First-principles data

Crystal & Case & Method & Remark & Binding energy Eb of the tungsten 4f7/2 level with respect to the Fermi energy after calibration to one experimental line [eV] & Binding energy offset of the tungsten 4f7/2 photoemission peak from the substrate's own peak [eV] \\
\hline
clean W(110) & surface W atom (bonded to 10 W, and to O of the adsorbate; 0.1 Å above the adsorbate-free surface's top heavy atom) beside intact adsorbed BuOH, adsorbate coverage of 0.88 per nm² & PBEsol ΔSCF on r2SCAN+rVV10 geometries & its lab check passed, but had no case like this & 31.44 & 0.05 \\